DFT results

Calculations on GaZn2NO2 (Cmc21, #36) with DFT (LDA) (remark: doubtful: it includes the strain energy of another functional's geometry) yield a formation energy from the elements of -1.4 eV atom⁻¹.

Calculations on a Cu5ZrSc4(110) slab (P4/mmm, #123) (9.0 Å thick) with HISS yield a work function Φ of 3.7 eV.